Simulation summary

With LDA+U, we obtain for WCdSr2O6 [Imm2] (remark: doubtful) a hole mass (harmonic mean over directions) of 0.637 m_e. With SCAN, we obtain for manganous oxide [R-3m] (+1% uniaxial strain parallel to [11-20]) a net magnetic moment of 0.00 μB/atom.